DFT results

Compound & Symmetry & System & Theory & Remark & Result \\
\hline
Ti3Co2Cu intermetallic & P-3m1, no. 164 & - & EAM (force field) & - & polycrystalline shear modulus in the Voigt-Reuss-Hill approximation 31.16 GPa; Hill-averaged Young's modulus 86.26 GPa; elastic stiffness coefficient c11 212.1 GPa; elastic stiffness coefficient c12 94.37 GPa; elastic stiffness coefficient c13 66.52 GPa; elastic stiffness coefficient c33 239.8 GPa \\
V6NiSi (vanadium nickel silicide) & Pm-3, no. 200 & - & WC & doubtful: the smearing may have much effect on the result & magnetization M 0.00 Bohr magnetons per atom \\
CrPt6Cu & Fm-3m & at 2 GPa & DFT (LDA) & - & density of states N(E) averaged over approximately E_F ± 0.2 eV 1.098 states/eV per atom; spin polarisation near the Fermi level 21.92 %; highest spin moment of any atom 2.411 Bohr magnetons \\
MgHg3Se4 & Amm2 & - & DFT-r2SCAN & doubtful: the gap is so narrow that the bands may be crossed or inverted & calculated band-gap energy 0.04 eV \\